Calculated properties

When aqueous [Si(C3H2O4)(OH)3]⁻ (trigonal bipyramidal, singlet, ligand bound by 2 carboxyl O; ligand, in any protonation state: malonate) is calculated with ωB97M-V/SMD//B3LYP-D4 with no outer waters, the HOMO level is -10.212 eV, the LUMO level (possibly a diffuse orbital) is 0.779 eV, the implicit solvation energy is -255.8 kJ/mol and the dipole moment μ about the centre of mass is 4.20 D.
We ran ωB97M-V/SMD//B3LYP-D4 with no outer waters on aqueous [Ta(NCS)(OH)4(H2O)] (distorted octahedral, singlet, ligand bound by 1 N; ligand, in any protonation state: thiocyanate) and found that its HOMO level is -8.915 eV, its LUMO level (possibly a diffuse orbital) is 0.588 eV, its implicit solvation energy is -127.2 kJ/mol and its electric dipole moment (μ) is 9.65 D.
When [Fe(C$_2$H$_7$NO)(H$_2$O)$_5$]³⁺ in aqueous solution (octahedral, sextet, ligand bound by 1 alcohol O, protonated at amine N; ligand, in any protonation state: ethanolamine) is calculated with ωB97M-V/SMD//B3LYP-D4 with no outer waters, the HOMO level is -10.856 eV, the LUMO level (possibly a diffuse orbital) is -1.420 eV, the implicit solvation energy is -1812.8 kJ/mol and the dipole moment μ about the centre of mass is 12.67 D.
We ran ωB97M-V/SMD//B3LYP-D4 with no outer waters on [Pb(NH$_3$)$_4$(H$_2$O)]²⁺(aq) (roughly square pyramidal, singlet) and found that its HOMO level is -9.740 eV, its LUMO level (possibly a diffuse orbital) is 0.576 eV, its implicit solvation energy is -824.3 kJ/mol and its dipole moment μ about the centre of mass is 6.83 D.
We ran ωB97M-V/SMD//B3LYP-D4 with no outer waters on [Pd(C$_2$H$_7$NO)(H$_2$O)$_2$]²⁺(aq) (square planar, singlet, ligand bound by 1 alcohol OH and 1 amine N, protonated at coordinated alcohol O; ligand, in any protonation state: ethanolamine) and found that its HOMO level is -10.650 eV, its LUMO level (possibly a diffuse orbital) is -0.719 eV, its implicit solvation energy is -891.0 kJ/mol and its dipole moment μ about the centre of mass is 4.00 D.
When [Ce(HO$_2$)(H$_2$O)$_6$]²⁺(aq) (distorted square antiprismatic, doublet, ligand bound by 1 O and 1 OH, protonated at coordinated O; ligand, in any protonation state: peroxide) is calculated with ωB97M-V/SMD//B3LYP-D4 with no outer waters, the HOMO level is -8.804 eV, the LUMO level (possibly a diffuse orbital) is 0.239 eV, the implicit solvation energy is -1015.1 kJ/mol and the dipole moment μ about the centre of mass is 17.52 D.
We ran ωB97M-V/SMD//B3LYP-D4 with no outer waters on [Ce(SO$_4$)$_2$(H$_2$O)$_5$] in water (distorted capped square antiprismatic, singlet, ligand bound by 4 sulfuryl O; ligand, in any protonation state: sulfate) and found that its HOMO level is -10.540 eV, its LUMO level (possibly a diffuse orbital) is -2.411 eV, its implicit solvation energy is -470.6 kJ/mol and its electric dipole moment (μ) is 35.21 D.
We ran ωB97M-V/SMD//B3LYP-D4 with no outer waters on [In(OH)$_3$(H$_2$O)$_3$] in water (octahedral, singlet) and found that its HOMO level is -10.090 eV, its LUMO level (possibly a diffuse orbital) is 0.232 eV, its implicit solvation energy is -188.7 kJ/mol and its electric dipole moment (μ) is 8.63 D.